Crystal & Symmetry & Method & Volume-normalised absorption cross-section of a small spherical particle in water over 400–700 nm [μm²/μm³] & Volume-normalised absorption cross-section of a small spherical particle in water over 700–1350 nm [μm²/μm³] \\
\hline
La$_3$Ir$_2$Si$_2$ & Cmcm & r2SCAN & 14 & 6.2 \\
Pd$_4$Pt$_4$Al & I4/mmm & r2SCAN & 16 & 3.3 \\